First-principles data

one-shot HSE06 on r2SCAN+rVV10 orbitals and geometries predicts that an unsupported (101) nanosheet comprising 8 cationic layers of orthorhombic Pbcn-ZrO2 (indexed on a 5.0 × 5.6 × 5.2 Å cell, with 3 H2O taken up on each face per 41 Å² cell) (remark: the same calculation in r2SCAN+rVV10 missed its lab check; the Pbcn crystal isn't quite a minimum; rough, as the bare film leaves this phase) has a mean H2O uptake energy per molecule, relative to the adsorbate-free film (negative if downhill) of -0.938 eV.
LDA on r2SCAN+rVV10 geometries gives a freestanding HfO2 membrane with (001) faces and 6 cation layers, derived from the polar oIII polymorph (Pca2_1) (polar axis c, 1×2 cell, with 2 × (OH⁻ added on the positive face and H⁺ added on the negative face) per 52 Å² cell) (remark: not checked against measurements; rough, as the bare film leaves this phase) an E_ads per charge pair put on the faces of the bare film by taking up H2O (negative if favourable) of -1.625 eV.